DFT results

r2SCAN+rVV10 gives the trinickel diselenide (10-11)/cuprous ferrite (01-12) interface (remark: this method failed a lab check: work of separation) a work of separation of 0.81 J/m².
r2SCAN+rVV10 predicts that the Sb4Te3Se3 homobilayer has a normal stiffness of 36.5 GPa/nm, a shear stiffness of 15.8 GPa/nm and a gap between the layers' outermost nuclei of 2.951 Å.
r2SCAN+rVV10 with HSE06 band edges predicts that the nickel ditelluride (0001)/cubic cadmium sulfide (110) interface (remark: this method failed a lab check: a barrier's change between two metals on one substrate) has an electron barrier of 0.58 eV and a hole barrier of 1.53 eV.
r2SCAN+rVV10 gives Pmc21 AlGaN2(010) [wurtzite (10-10)] on P212121 ZnO2H2(001) a work of separation of 1.71 J/m², a shortest distance across of 1.92 Å and an interface dipole of -1.16 eV.
r2SCAN+rVV10 with HSE06 band edges gives P4/mbm Nb3B2(110) on P-4m2 InGaSb2(100) [zincblende (110)] (remark: this method failed a lab check: a barrier's change between two metals on one substrate) an electron barrier of -0.19 eV and a hole barrier of 0.30 eV.
r2SCAN+rVV10 gives R-3m NaYS2(0001) on Fdd2 PtF4(110) a work of separation of 1.01 J/m², a shortest distance across of 2.23 Å and an interface dipole of -5.31 eV.
r2SCAN predicts that Si(111)/Er3Si5(0001) heterointerface with S atoms occupying Si sites (1.3×10¹⁴ cm⁻²) (remark: a lone dopant may differ; an idealized interface; this method failed its lab check) has a segregation energy (from the interior of Si) of -2.08 eV, a segregation energy (from the interior of Er3Si5) of 0.69 eV, a partition energy (inside Er3Si5 less inside Si) of -2.77 eV and a shift of the electron barrier (doped less clean) of -0.02 eV.
r2SCAN with HSE06 band edges gives a titanium aluminum carbide 312/silicon(111) stack (remark: this method failed its lab check) an electron barrier of 0.36 eV and a hole barrier of 0.76 eV.
r2SCAN+rVV10 predicts that the platinum diselenide (0001)/gallium arsenide (110) interface (remark: this method failed a lab check: work of separation) has a work of separation of 0.26 J/m².
r2SCAN+rVV10 predicts that Fm-3m TiC(100) on Pmc21 ScAlN2(100) [wurtzite (11-20)] has a shortest distance across of 1.40 Å and an interface dipole of -0.12 eV.
r2SCAN+rVV10 gives P63/mcm Ti5Si3(10-10) on Pm-3n V3Sn(100) a work of separation of 4.20 J/m², a shortest distance across of 2.40 Å and a contact potential of 0.22 eV.
r2SCAN+rVV10 with HSE06 band edges predicts that the dihafnium silicide (101)/tetragonal hafnium oxide (001) interface (remark: this method failed a lab check: a barrier's change between two metals on one substrate) has an electron barrier of 1.66 eV and a hole barrier of 4.64 eV.
r2SCAN with HSE06 band edges predicts that CaSi on Si(001), with segregated C (remark: this method failed its lab check) has an electron barrier of 0.45 eV and a hole barrier of 0.67 eV.
r2SCAN with HSE06 band edges gives crystalline IrTa on amorphous Al2O3 with 7 O/nm² between them (remark: a learned potential made the glass; doubtful) a hole barrier of 3.517 eV.
r2SCAN predicts that a crystalline Ru3Nb/amorphous zirconia stack, with 4.5 interfacial O atoms per nm² (remark: a learned potential made the glass) has a work function of the parted electrode of 5.197 eV and a unrelaxed work of separation of 3.182 J/m².
r2SCAN with HSE06 band edges predicts that a diplatinum silicide/germanium(111) stack has an electron barrier of 0.83 eV and a hole barrier of -0.18 eV.